Computed values

Pb2CdS2Se (space group P-3m1, no. 164), pressure: 1 GPa | HSE12s | theoretical band gap Eg: 1.09 eV
MgZn3S3Te (space group P3m1, no. 156), constrained to the CdZn3S3Te lattice | GW (G₀W₀@HSE06) | theoretical band gap Eg: 1.63 eV
Ti2Nb2C3 (space group I4/mmm, no. 139) | hybrid DFT (HSE06) | theoretical band gap Eg: 0.00 eV
PbLaKSeTe2 (space group Cmcm), on the lattice of PbLaAgSeTe2 | DFT (r2SCAN) | theoretical band gap Eg: 0.74 eV